{"formula": "monoclinic Ca2Sn3O8", "sg": "C2/m", "xc": "HSE", "computed direct gap E_g^dir [eV]": 4.66}
{"formula": "double perovskite barium erbium niobate", "xc": "r²SCAN0", "remark": "4f levels left out", "computed direct gap E_g^dir [eV]": 5.67}
{"formula": "monoclinic gallium orthoarsenate (GaAsO4)", "sg": "P2/c", "xc": "r²SCAN", "computed direct gap E_g^dir [eV]": 2.49}
{"formula": "orthorhombic barium iodide", "sg": "Pnma", "xc": "HSE", "computed direct gap E_g^dir [eV]": 4.16}
{"formula": "In4Sb3As", "sg": "P-43m", "xc": "HSE", "computed direct gap E_g^dir [eV]": 0.23}
{"formula": "rhombohedral Ge5Te6", "sg": "R-3", "xc": "HSE", "computed direct gap E_g^dir [eV]": 1.01, "volumetric mass density [g/cm³]": 5.42, "formation energy ΔE_cp relative to the most competing phases [meV atom⁻¹]": 49}
{"formula": "α-Ga4GeO8", "xc": "HSE", "computed direct gap E_g^dir [eV]": 4.21, "computed band gap with SOC [eV]": 4.19}
{"formula": "rhombohedral PbSnTe2", "sg": "R-3m", "xc": "HSE", "computed direct gap E_g^dir [eV]": 0.66}
{"formula": "tetragonal Bi2PdO4", "sg": "P4/ncc", "xc": "HSE", "computed direct gap E_g^dir [eV]": 2.12}
{"formula": "cubic strontium aluminum niobate (Sr2AlNbO6)", "sg": "Fm-3m", "xc": "HSE", "computed direct gap E_g^dir [eV]": 4.52, "computed band gap with SOC [eV]": 4.48}
{"formula": "rhombohedral SrSn3S4", "sg": "R-3m", "xc": "HSE", "computed direct gap E_g^dir [eV]": 0.55}
{"formula": "MgBe2Se3", "sg": "Cmc21", "xc": "HSE", "computed direct gap E_g^dir [eV]": 4.45, "computed band gap with SOC [eV]": 4.23, "volumetric mass density [g/cm³]": 3.91, "formation energy ΔE_cp relative to the most competing phases [meV atom⁻¹]": 33}
{"formula": "orthorhombic calcium zirconium oxide", "xc": "HSE", "computed direct gap E_g^dir [eV]": 5.64, "computed band gap with SOC [eV]": 5.63}
{"formula": "orthorhombic Na2HgF6", "sg": "Pnnm", "xc": "HSE", "computed direct gap E_g^dir [eV]": 3.28}
{"formula": "rhombohedral Y3RuO6", "sg": "R-3", "xc": "r²SCAN", "computed direct gap E_g^dir [eV]": 0.76}
{"formula": "tetragonal GaSi2Sb", "sg": "I-42d", "xc": "HSE", "computed direct gap E_g^dir [eV]": 1.01}